Computed values

Calculations on ZrPd$_{3}$Ge$_{2}$Si$_{2}$ (Pm, #6) (fixed ZrCo$_{3}$Ge$_{2}$Si$_{2}$ cell) with DFT (r2SCAN) yield a density of states within about 0.2 eV of the Fermi level of 0.282 states/eV per atom, a shear modulus (Hill average) of 49.99 GPa, a Young's modulus (Hill average) of 140.6 GPa, a Poisson's ratio (Hill average) of 0.406, a longitudinal speed of sound in a polycrystal of 5.835 km/s and a transverse speed of sound in a polycrystal of 2.319 km/s. Calculations on CuMo8 (I4/mmm) (on the lattice of TiMo8) with DFT-PBEsol yield a density of states within about 0.2 eV of the Fermi level of 0.797 states/eV per atom, a shear modulus (Hill average) of 80.55 GPa, a Young's modulus (Hill average) of 216.9 GPa, an elastic constant C11 of 318.6 GPa, an elastic constant C12 of 207.9 GPa and an elastic constant C13 of 165.2 GPa. With DFT (r2SCAN), we obtain for Ta$_{6}$FeSb$_{2}$ (P$\bar{6}$2m, #189) a density of states within about 0.2 eV of the Fermi level of 0.552 states/eV per atom, a shear modulus (Hill average) of 74.36 GPa, a Young's modulus (Hill average) of 198.0 GPa, an elastic constant C11 of 311.4 GPa, an elastic constant C12 of 161.2 GPa and an elastic constant C13 of 139.5 GPa. Calculations on Pt$_{4}$NiCd (P4/mmm, #123) with MGGAC yield a density of states within about 0.2 eV of the Fermi level of 0.540 states/eV per atom and a largest spin moment on one atom of 1.073 μB. Calculations on CaMnIrGe2 (I-4m2) with BEEF-vdW yield a density of states within about 0.2 eV of the Fermi level of 0.357 states/eV per atom, a spin polarisation near the Fermi level of 1.68 %, a largest spin moment on one atom of 2.847 μB, a magnetocrystalline anisotropy (positive for an easy axis) of 0.405 meV/atom, a magnetocrystalline anisotropy per volume (positive for an easy axis) of 3.568 MJ/m³ and an orbital moment of the most magnetic element of 0.064 μB. With DFT (r2SCAN), we obtain for ZrW2MoC4 (C2/m) a density of states within about 0.2 eV of the Fermi level of 0.408 states/eV per atom. With rSCAN, we obtain for CaAuZn2Ga (I4mm) (on the lattice of SrAuZn2Ga) a density of states within about 0.2 eV of the Fermi level of 0.447 states/eV per atom. With DFT-PBEsol, we obtain for GdPdSn (P$\bar{6}$2m, #189) a density of states within about 0.2 eV of the Fermi level of 0.349 states/eV per atom, a spin polarisation near the Fermi level of -3.34 %, a shear modulus (Hill average) of 46.62 GPa, a Young's modulus (Hill average) of 121.4 GPa, an elastic constant C11 of 162.7 GPa and an elastic constant C12 of 63.73 GPa. Calculations on Ti$_{5}$Rh$_{4}$Al (P4/mmm, #123) (fixed Ti$_{5}$Mo$_{4}$Al cell) with AM05+SOC yield a density of states within about 0.2 eV of the Fermi level of 1.397 states/eV per atom. With DFT (r2SCAN), we obtain for Co$_{2}$ZnSn$_{4}$ (R$\bar{3}$m, #166) a density of states within about 0.2 eV of the Fermi level of 0.463 states/eV per atom. Calculations on RuAl3 (P63/mmc) with SCAN yield a density of states within about 0.2 eV of the Fermi level of 0.256 states/eV per atom. With TPSS, we obtain for Y$_{2}$GaInN$_{4}$ (Cmmm, #65) (fixed Y$_{2}$ScInN$_{4}$ cell) a density of states within about 0.2 eV of the Fermi level of 0.026 states/eV per atom. With DFT (LDA), we obtain for Nb$_{3}$TeSe$_{5}$ (Cm, #8) a density of states within about 0.2 eV of the Fermi level of 0.414 states/eV per atom. Calculations on AuPdNiGa (Pmmm, #47) with DFT (r2SCAN) yield a density of states within about 0.2 eV of the Fermi level of 0.355 states/eV per atom and a mean Fermi velocity of 2.618 10⁵ m/s. With r2SCAN+D3(BJ), we obtain for TiPtTe$_{4}$ (P2/m, #10) (pressurized to 1.5 GPa) a density of states within about 0.2 eV of the Fermi level of 0.517 states/eV per atom. Calculations on ThSi2-type BaGe2 (I41/amd) with HSEsol yield a density of states within about 0.2 eV of the Fermi level of 0.252 states/eV per atom. With r2SCAN+rVV10, we obtain for Ti$_{2}$CoAu (P4/mmm, #123) a density of states within about 0.2 eV of the Fermi level of 0.963 states/eV per atom, a mean Fermi velocity of 2.939 10⁵ m/s, a spin polarisation near the Fermi level of 26.10 % and a largest spin moment on one atom of 1.414 μB. Calculations on AgCuSe6 (C2/m) (+2% biaxial strain in the (100) plane) with r2SCAN-L yield a density of states within about 0.2 eV of the Fermi level of 0.344 states/eV per atom. Calculations on GeSiC (P$\bar{3}$m1, #164) (-1.2% (0001) biaxial strain) with GFN1-xTB (tight binding) yield a density of states within about 0.2 eV of the Fermi level of 0.227 states/eV per atom, an energy relative to the unstrained cell of 6.131 meV/atom and a mean in-plane stress, positive in tension of -5.133 GPa. With DFT-PBEsol, we obtain for MgIrZn$_{2}$O$_{6}$ (R3, #146) (pressurized to 10 GPa) a density of states within about 0.2 eV of the Fermi level of 0.587 states/eV per atom. Calculations on CoSi (cobalt monosilicide) (C2/m, #12) with DFT-PBEsol yield a density of states within about 0.2 eV of the Fermi level of 0.487 states/eV per atom, a shear modulus (Hill average) of 114.0 GPa, a Young's modulus (Hill average) of 290.2 GPa, a Poisson's ratio (Hill average) of 0.272, a longitudinal speed of sound in a polycrystal of 7.619 km/s and a transverse speed of sound in a polycrystal of 4.261 km/s. Calculations on BaHg2Bi4 (Cmmm) with r2SCAN+D3(BJ) (remark: doubtful) yield a density of states within about 0.2 eV of the Fermi level of 0.455 states/eV per atom. Calculations on Fe2MnPd (Fm-3m) (at 10 GPa) with PBEsol+SOC yield a density of states within about 0.2 eV of the Fermi level of 1.611 states/eV per atom, a largest spin moment on one atom of 2.488 μB and a largest orbital moment on one atom, in size of 0.051 μB. With optPBE-vdW, we obtain for C15 CaNi2 (Fd-3m) a density of states within about 0.2 eV of the Fermi level of 0.899 states/eV per atom, a shear modulus (Hill average) of 41.30 GPa, a Young's modulus (Hill average) of 107.6 GPa, an elastic constant C11 of 135.7 GPa, an elastic constant C12 of 68.55 GPa and an elastic constant C44 of 47.43 GPa.